{"formula": "Sr2GeAsP", "sg": "P2_1/m, no. 11", "xc": "r2SCAN+rVV10", "electric field gradient Vzz at Ge [×10²¹ V/m²]": -8.11, "η of the EFG at Ge": 0.98, "size of the Ge NMR quadrupolar coupling CQ [MHz]": 38.5, "highest NQR transition frequency for Ge [MHz]": 5.88, "electric field gradient Vzz at As [×10²¹ V/m²]": 21.4, "η of the EFG at As": 0.45}
{"formula": "RbMgScO3", "sg": "Cmcm", "xc": "r2SCAN", "formation energy from the elements [eV per atom]": -2.91}
{"formula": "SrNi2SnSb", "sg": "P4/nmm, no. 129", "xc": "r2SCAN", "bandwidth of hyperbolic dispersion [eV]": 0.00, "absorptive part ε2 of the interband dielectric function averaged from 800 to 2500 nm": 23}
{"formula": "CoNi4Pd3", "sg": "I4/mmm, no. 139", "xc": "r2SCAN", "formation energy from the elements [eV per atom]": 0.03}
{"formula": "Ca3Y3AgTe8", "sg": "R-3m, no. 166", "xc": "r2SCAN+rVV10", "average Bader volume of Ag [Å^3]": 21.6, "average Bader volume of Ca [Å^3]": 14.7, "average Bader volume of Y [Å^3]": 16.4, "average Bader volume of Te [Å^3]": 45.6}
{"formula": "K2NaAlP2", "sg": "Ibam, no. 72", "xc": "r2SCAN+rVV10", "bulk elastic modulus [GPa]": 30}
{"formula": "ZnRuTeO6", "sg": "P4_2nm, no. 102", "xc": "r2SCAN", "first-order pressure coefficient of the electronic gap [meV/GPa]": -3.6, "calculated change in band gap per unit volumetric strain [eV]": 0.74, "calculated direct-gap volume deformation potential aV [eV]": 0.50, "normalized volume derivative of the magnetic moment, (V/M)(dM/dV)": 0.26, "B [GPa]": 203}
{"formula": "Cs2Rb3KF6", "sg": "C2/m, no. 12", "xc": "HSE06", "calculated band-gap energy [eV]": 7.44}
{"formula": "In4Ga2Bi3", "sg": "P-1, no. 2", "xc": "r2SCAN+rVV10", "remark": "metallic, and in good metals electrons carry most of the heat", "Pugh's ratio B/G": 6.21, "longitudinal wave velocity [km s⁻¹]": 2.30, "S-wave velocity VS [km s⁻¹]": 0.84, "Debye velocity [km s⁻¹]": 0.95, "Debye characteristic temperature [K]": 94, "minimum lattice thermal conductivity [W/mK]": 0.25}
{"formula": "GeP4", "sg": "P2_1/c, no. 14", "xc": "r2SCAN", "average volume per atom [A^3/atom]": 19.8}
{"formula": "Y12Co5Sn", "sg": "Immm, no. 71", "xc": "r2SCAN", "net spin moment [μB per atom]": 0.00}
{"formula": "Tl2CuVCl6", "sg": "P-3m1, no. 164", "xc": "r2SCAN+U+rVV10", "spin splitting between the valence band edges [eV]": 0.11, "E_CBM(opposite spin) − E_CBM [eV]": 1.36}
{"formula": "YAg2Ga", "sg": "P6_3/mmc, no. 194", "xc": "r2SCAN", "unscreened intraband plasma energy [eV]": 4.75, "unscreened plasma energy (minimum over polarisation directions) [eV]": 3.59, "lowest plasmon energy [eV]": 1.74, "optical transparency window width ΔE above the plasmon [eV]": 0.00, "solar absorptivity of the opaque material [%]": 41, "luminous transmittance T_lum for a 10 nm thin film [%]": 32}
{"formula": "C10H19N2O4P", "sg": "P2_1, no. 4", "xc": "HSE06", "calculated lowest direct bandgap [eV]": 6.42, "calculated band gap with SOC [eV]": 6.39}
{"formula": "Sr2Ir2GaSn3", "sg": "Cm, no. 8", "xc": "r2SCAN", "average Bader volume of Sr [Å^3]": 19.3, "average Bader volume of Ir [Å^3]": 26.6, "average Bader volume of Ga [Å^3]": 19.3, "average Bader volume of Sn [Å^3]": 26.0}
{"formula": "Cs3Zr7BCl20", "sg": "R-3c, no. 167", "xc": "r2SCAN+rVV10", "modulus of rigidity [GPa]": 15.7, "modulus of elasticity [GPa]": 38.5, "Poisson's ratio σ": 0.22, "mass density [g/cm3]": 3.64, "B [GPa]": 23.1, "universal elastic anisotropy index": 0.24}
{"formula": "C15b GdMgNi4", "xc": "r2SCAN", "ε″ (interband, 3 eV)": 11, "ε″ (interband, 5 eV)": 9.3}
{"formula": "Y2HfIr2In3", "sg": "Amm2, no. 38", "xc": "r2SCAN", "average Bader volume of Y [Å^3]": 15.1, "average Bader volume of Hf [Å^3]": 14.6, "average Bader volume of Ir [Å^3]": 26.6, "average Bader volume of In [Å^3]": 25.7}
{"formula": "CsPdTc2O8", "sg": "C2/m, no. 12", "xc": "r2SCAN", "average volume per atom [A^3/atom]": 18.4}
{"formula": "InVI4", "sg": "C2/m", "xc": "r2SCAN+U+rVV10", "electric field gradient Vzz at In [×10²¹ V/m²]": -2.29, "η of the EFG at In": 0.42, "size of the In NMR quadrupolar coupling CQ [MHz]": 42.7, "highest NQR transition frequency for In [MHz]": 7.01, "electric field gradient Vzz at V [×10²¹ V/m²]": 0.46, "η of the EFG at V": 0.04}
{"formula": "C6H4CuNO2", "sg": "Fdd2", "xc": "HSE06", "calculated lowest direct bandgap [eV]": 2.20, "calculated band gap with SOC [eV]": 2.19}
{"formula": "LaRhAgSn2", "sg": "P4/nmm", "xc": "r2SCAN", "electric field gradient Vzz at Ag [×10²¹ V/m²]": -2.61, "η of the EFG at Ag": 0.00}
{"formula": "Ba8InGe2", "sg": "C2/m, no. 12", "xc": "r2SCAN", "average QTAIM charge of Ba [e]": 0.85, "average QTAIM charge of In [e]": -2.37, "average QTAIM charge of Ge [e]": -2.22}
{"formula": "TiAuZn2", "sg": "F-43m, no. 216", "xc": "r2SCAN", "bulk elastic modulus [GPa]": 136}
{"formula": "BiScO3", "sg": "R-3, no. 148", "xc": "r2SCAN shifted to the HSE06 gap", "direct absorption onset at α = 1 μm⁻¹ [eV]": 3.45, "calculated absorption onset energy minus bandgap [eV]": 0.02, "direct absorption onset at α = 10 μm⁻¹ [eV]": 4.32, "direct absorption coefficient at 589 nm [per μm]": 0.00, "theoretical maximum power conversion efficiency of a 0.5 μm thick solar cell from direct absorption [%]": 1.4}
{"formula": "Ti2MnNi2Al5", "sg": "P4/mbm, no. 127", "xc": "r2SCAN with spin–orbit coupling", "magnetocrystalline anisotropy coefficient [MJ/m³]": 0.17, "magnetocrystalline anisotropy energy [meV per magnetic atom]": 0.15}
{"formula": "NaAg5Cl8", "sg": "I-4", "xc": "r2SCAN+rVV10", "colour parameter L*": 29, "color coordinate a*": -4, "CIE 1976 b* coordinate": 1, "colour coordinate C* (CIELAB)": 4}
{"formula": "Ba2HfTe2S2", "sg": "I4/mmm, no. 139", "xc": "HSE06", "calculated lowest direct bandgap [eV]": 0.81, "calculated band gap with SOC [eV]": 0.56, "calculated lowest direct energy gap with spin–orbit effects [eV]": 0.56}
{"formula": "Sr6Co3ScO12", "sg": "P1, no. 1", "xc": "r2SCAN+U", "DOS effective mass md* of the conduction band [m0]": 18, "effective DOS Nc (T = 300 K) [cm^-3]": 1.9e+21, "gap to the next-higher conduction band in the same spin channel [eV]": 0.36, "effective hole mass [m0]": 11, "mdh* [m0]": 6.9, "Nv at 300 K [cm^-3]": 4.5e+20}
{"formula": "Y2AgAu2", "sg": "P4/mbm, no. 127", "xc": "r2SCAN", "average volume per atom [A^3/atom]": 22.9}
{"formula": "Mg4W2O9", "sg": "C2/c", "xc": "r2SCAN+U", "elastic constant C11 [GPa]": 261, "elastic constant C12 [GPa]": 125, "elastic constant C13 [GPa]": 93.8, "elastic constant C22 [GPa]": 292, "elastic constant C23 [GPa]": 90.2, "elastic constant C33 [GPa]": 254}
{"formula": "NaBeSb", "sg": "P6_3/mmc, no. 194", "xc": "r2SCAN shifted to the HSE06 gap", "calculated absorption onset energy minus bandgap [eV]": 0.65, "direct absorption onset at α = 10 μm⁻¹ [eV]": 2.16, "direct absorption coefficient at 589 nm [per μm]": 0.00, "theoretical maximum power conversion efficiency of a 0.5 μm thick solar cell from direct absorption [%]": 12.8}